Calculations on the (010) surface of Al5GaSb6 in Cm (6.6 Å film) with PBE yield an electron affinity (EA) of 4.8 eV. With BLYP, we obtain for the (110) surface of GaAlN2 in P4/mmm (18.6 Å film) an electron affinity (EA) of 3.5 eV. With MS2, we obtain for an isolated sheet of MoSSe in P-3m1, no. 164 (5-layer stack) (remark: doubtful) an electron affinity (EA) of 4.7 eV. With PBE+D3, we obtain for an isolated sheet of CuInP2Se6 in P-31c, no. 163 (2-layer stack) an electron affinity (EA) of 4.8 eV. Calculations on ordered AlP0.5As0.5 (11-20) in R3m, no. 160 (9.9 Å thick layer) with HSE06 yield an electron affinity (EA) of 4.5 eV. With r2SCAN, we obtain for the (11-20) surface of Sn3C2Ge in P3m1 (7.6 Å film) an electron affinity (EA) of 4.2 eV. With LDA, we obtain for ordered PbSe0.6Te0.4 (100) in C2/m, no. 12 (19.1 Å thick layer) an electron affinity (EA) of 4.3 eV. Calculations on the (0001) surface of beta-Sn3N4 in P63/m (6.9 Å film) with LAK yield an electron affinity (EA) of 5.5 eV. With PBE+D3(BJ), we obtain for ordered Mg0.25Cd0.75O (010) in Amm2, no. 38 (13.0 Å thick layer) an electron affinity (EA) of 4.9 eV. With PBE, we obtain for the (11-20) surface of CuInO2 in P3m1 (5.2 Å film) an electron affinity (EA) of 4.6 eV. With HSE06, we obtain for ordered InP0.5As0.5 (11-20) in R3m, no. 160 (10.6 Å thick layer) an electron affinity (EA) of 3.9 eV. Calculations on an isolated sheet of HfPtSe2Te2 with rev-vdW-DF2 (remark: doubtful: the cells may differ in a second way, such as a distortion that only some of them made, so their differences needn't come from the stated change) yield an electron affinity (EA) of 4.6 eV. With PBE, we obtain for an isolated sheet of ordered HfSe0.75S1.25 an electron affinity (EA) of 5.1 eV. Calculations on AlSb (110) (8.8 Å thick layer) with PBEsol+D3 yield an electron affinity (EA) of 4.0 eV. Experimentally, it has an electron affinity of 3.65 eV (single crystal, (110) face, photoelectric threshold minus gap). With PBEsol+D3(BJ), we obtain for a sheet of Al4TeSeS2 (remark: doubtful) an electron affinity (EA) of 4.0 eV. With PBE, we obtain for ordered Ga0.5Al0.5Sb (010) in Cm, no. 8 (6.6 Å thick layer) an electron affinity (EA) of 4.7 eV.